{"compound": "Cu2Si2Y", "space_group": "I4/mmm", "system": "(001) slab, Y termination above Si", "method": "DFT (r2SCAN)", "E_vac − E_F [eV]": 2.29}
{"compound": "ErFe2Si2", "space_group": "I4/mmm", "system": "(101) slab, half a plane of Er termination above Fe", "method": "DFT (r2SCAN)", "E_vac − E_F [eV]": 3.36}
{"compound": "MgN3O9", "space_group": "Cc", "system": "(20-1) slab, O termination above Mg, O and N", "method": "DFT (r2SCAN)", "E_vac − E_F [eV]": 8.33}
{"compound": "Co8Ge", "space_group": "I4/mmm", "system": "(100) surface, ending in Co2Ge over Co", "method": "DFT (r2SCAN)", "E_vac − E_F [eV]": 4.46}